DFT results

AuAlO3 [C2/c] by DFT (PBE) → theoretical VBM–CBM gap 1.36 eV
InGa3PAs3 [Pmm2] by GW (G₀W₀@PBE) → theoretical lowest direct bandgap 0.835 eV